Computed values

r2SCAN meta-GGA run on Ca3NF3 (space group Pm-3m) finished: elastic stiffness coefficient c44 = 47.47 GPa, Poisson's ratio ν_H in the Hill approximation = 0.218, polycrystalline longitudinal sound velocity = 7.414 km s⁻¹, shear sound speed (polycrystalline) = 4.453 km s⁻¹, Debye temperature Θ_D from the average sound velocity = 585.4 K
MACE-MPA-0 (machine-learned potential) run on tetragonal intermetallic RuRh4Al5 (space group P4/mmm) finished: elastic stiffness coefficient c44 = 120.0 GPa, Poisson's ratio ν_H in the Hill approximation = 0.257, polycrystalline longitudinal sound velocity = 6.731 km s⁻¹, shear sound speed (polycrystalline) = 3.847 km s⁻¹, Debye temperature Θ_D from the average sound velocity = 534.1 K
GGA-PBEsol run on TiRuRhMg (space group F-43m) finished: elastic stiffness coefficient c44 = 76.99 GPa, orientationally averaged unscreened plasma frequency = 5.441 eV, direction-averaged ρλ = 8.767 10⁻¹⁶ Ω m², Poisson's ratio ν_H in the Hill approximation = 0.307, polycrystalline longitudinal sound velocity = 6.000 km s⁻¹, shear sound speed (polycrystalline) = 3.164 km s⁻¹
PET-OMAD-S (machine-learned potential) run on hexagonal CsRbY2Se4 (cesium rubidium yttrium selenide) (space group P-6m2) finished: elastic stiffness coefficient c44 = 23.08 GPa, Poisson's ratio ν_H in the Hill approximation = 0.254, polycrystalline longitudinal sound velocity = 3.697 km s⁻¹, shear sound speed (polycrystalline) = 2.124 km s⁻¹, Debye temperature Θ_D from the average sound velocity = 225.3 K
HSE06 hybrid DFT run on tetragonal intermetallic BaLa3Zn2 (space group P4mm) finished: elastic stiffness coefficient c44 = 18.43 GPa, Poisson's ratio ν_H in the Hill approximation = 0.226, polycrystalline longitudinal sound velocity = 3.112 km s⁻¹, shear sound speed (polycrystalline) = 1.851 km s⁻¹, Debye temperature Θ_D from the average sound velocity = 188.0 K
Stillinger-Weber (force field) run on rhombohedral Zn3Hg2Se2Te3 (space group R3m) finished: elastic stiffness coefficient c44 = 20.16 GPa, Poisson's ratio ν_H in the Hill approximation = 0.335, polycrystalline longitudinal sound velocity = 3.469 km s⁻¹, shear sound speed (polycrystalline) = 1.728 km s⁻¹, Debye temperature Θ_D from the average sound velocity = 190.0 K
SevenNet-0+D3(BJ) (machine-learned potential) run on tetragonal La2SrO2F4 (space group I4/mmm) (remark: doubtful: the cell is unstable against strain in DFT) finished: elastic stiffness coefficient c44 = 40.27 GPa, Poisson's ratio ν_H in the Hill approximation = 0.327, polycrystalline longitudinal sound velocity = 4.963 km s⁻¹, shear sound speed (polycrystalline) = 2.516 km s⁻¹, Debye temperature Θ_D from the average sound velocity = 341.2 K
GFN1-xTB (tight binding) run on tetragonal Ga5P4As (space group I-4m2) finished: elastic stiffness coefficient c44 = 46.65 GPa, Poisson's ratio ν_H in the Hill approximation = 0.266, calculated Vickers hardness (empirical relation) = 5.581 GPa, polycrystalline longitudinal sound velocity = 5.388 km s⁻¹, shear sound speed (polycrystalline) = 3.043 km s⁻¹, Debye temperature Θ_D from the average sound velocity = 355.5 K
HSE06 hybrid DFT run on tetragonal SrMgSb (strontium magnesium antimonide) (space group I4/mmm) finished: elastic stiffness coefficient c44 = 24.39 GPa, Poisson's ratio ν_H in the Hill approximation = 0.218, polycrystalline longitudinal sound velocity = 4.225 km s⁻¹, shear sound speed (polycrystalline) = 2.538 km s⁻¹, Debye temperature Θ_D from the average sound velocity = 270.1 K
MACE-MPA-0 (machine-learned potential) run on rhombohedral BSiAsN4 (space group R3) finished: elastic stiffness coefficient c44 = 13.70 GPa, Poisson's ratio ν_H in the Hill approximation = 0.354
GGA-PBEsol run on CsCl-type LuHg (space group Pm-3m) finished: elastic stiffness coefficient c44 = 46.61 GPa, Poisson's ratio ν_H in the Hill approximation = 0.323, polycrystalline longitudinal sound velocity = 3.055 km s⁻¹, shear sound speed (polycrystalline) = 1.564 km s⁻¹, Debye temperature Θ_D from the average sound velocity = 182.9 K
MACE-MPA-0 (machine-learned potential) run on rhombohedral KCa2InBr6 (potassium calcium indium bromide) (space group R3) finished: elastic stiffness coefficient c44 = 10.21 GPa, Poisson's ratio ν_H in the Hill approximation = 0.323, polycrystalline longitudinal sound velocity = 2.932 km s⁻¹, shear sound speed (polycrystalline) = 1.500 km s⁻¹, Debye temperature Θ_D from the average sound velocity = 151.2 K
PET-OMAD-S (machine-learned potential) run on rhombohedral Mg2SeTe (space group R-3m) finished: elastic stiffness coefficient c44 = 38.58 GPa, Poisson's ratio ν_H in the Hill approximation = 0.234, polycrystalline longitudinal sound velocity = 4.670 km s⁻¹, shear sound speed (polycrystalline) = 2.751 km s⁻¹, Debye temperature Θ_D from the average sound velocity = 319.5 K
SevenNet-l3i5 (machine-learned potential) run on Mg4S2SeTe (space group I-42m) finished: elastic stiffness coefficient c44 = 23.98 GPa, Poisson's ratio ν_H in the Hill approximation = 0.327, polycrystalline longitudinal sound velocity = 4.839 km s⁻¹, shear sound speed (polycrystalline) = 2.455 km s⁻¹, Debye temperature Θ_D from the average sound velocity = 274.8 K
SevenNet-0 (machine-learned potential) run on rhombohedral CdHg2Zn2Se5 (cadmium mercury zinc selenide) (space group R3m) finished: elastic stiffness coefficient c44 = 11.81 GPa, Poisson's ratio ν_H in the Hill approximation = 0.362, polycrystalline longitudinal sound velocity = 3.233 km s⁻¹, shear sound speed (polycrystalline) = 1.501 km s⁻¹, Debye temperature Θ_D from the average sound velocity = 166.4 K
PET-OMat-S (machine-learned potential) run on rhombohedral FeBiB2O6 (space group R-3) (remark: not the ground state) finished: elastic stiffness coefficient c44 = 57.24 GPa, Poisson's ratio ν_H in the Hill approximation = 0.310, polycrystalline longitudinal sound velocity = 6.281 km s⁻¹, shear sound speed (polycrystalline) = 3.298 km s⁻¹, Debye temperature Θ_D from the average sound velocity = 491.6 K
PET-OMat-S (machine-learned potential) run on trigonal TaZr3Ti2N6 (tantalum zirconium titanium nitride) (space group P-3m1) finished: elastic stiffness coefficient c44 = 162.9 GPa, Poisson's ratio ν_H in the Hill approximation = 0.289, polycrystalline longitudinal sound velocity = 7.365 km s⁻¹, shear sound speed (polycrystalline) = 4.013 km s⁻¹, Debye temperature Θ_D from the average sound velocity = 597.9 K
MACE-MPA-0 (machine-learned potential) run on Y2NiZn (space group P4/mmm) finished: elastic stiffness coefficient c44 = 28.07 GPa, Poisson's ratio ν_H in the Hill approximation = 0.315, polycrystalline longitudinal sound velocity = 4.187 km s⁻¹, shear sound speed (polycrystalline) = 2.177 km s⁻¹, Debye temperature Θ_D from the average sound velocity = 262.4 K
GGA-PBEsol run on trigonal GaAlPBi (space group P3m1) finished: elastic stiffness coefficient c44 = 21.98 GPa, Poisson's ratio ν_H in the Hill approximation = 0.305, polycrystalline longitudinal sound velocity = 4.079 km s⁻¹, shear sound speed (polycrystalline) = 2.159 km s⁻¹, Debye temperature Θ_D from the average sound velocity = 244.3 K
SG4 run on trigonal In2BSb3 (space group P3m1) finished: elastic stiffness coefficient c44 = 19.83 GPa, Poisson's ratio ν_H in the Hill approximation = 0.336, calculated Vickers hardness (empirical relation) = 2.840 GPa, polycrystalline longitudinal sound velocity = 3.606 km s⁻¹, shear sound speed (polycrystalline) = 1.791 km s⁻¹, Debye temperature Θ_D from the average sound velocity = 195.7 K
PET-OMat-S (machine-learned potential) run on tetragonal intermetallic LaMg6In2 (space group P4/mmm) finished: elastic stiffness coefficient c44 = 23.27 GPa, Poisson's ratio ν_H in the Hill approximation = 0.286, polycrystalline longitudinal sound velocity = 4.192 km s⁻¹, shear sound speed (polycrystalline) = 2.293 km s⁻¹, Debye temperature Θ_D from the average sound velocity = 259.4 K
rev-vdW-DF2 run on rhombohedral Al2NP (space group R3m) finished: elastic stiffness coefficient c44 = 50.39 GPa, Poisson's ratio ν_H in the Hill approximation = 0.278, calculated Vickers hardness (empirical relation) = 8.668 GPa, polycrystalline longitudinal sound velocity = 8.334 km s⁻¹, shear sound speed (polycrystalline) = 4.621 km s⁻¹, Debye temperature Θ_D from the average sound velocity = 617.6 K
MACE-MPA-0 (machine-learned potential) run on CuAu2Zn (space group I-4m2) finished: elastic stiffness coefficient c44 = 22.34 GPa, Poisson's ratio ν_H in the Hill approximation = 0.444
GFN1-xTB (tight binding) run on rhombohedral InGa4As5 (indium gallium arsenide) (space group R3m) finished: elastic stiffness coefficient c44 = 22.22 GPa, Poisson's ratio ν_H in the Hill approximation = 0.305, calculated Vickers hardness (empirical relation) = 3.936 GPa, polycrystalline longitudinal sound velocity = 4.202 km s⁻¹, shear sound speed (polycrystalline) = 2.226 km s⁻¹, Debye temperature Θ_D from the average sound velocity = 255.9 K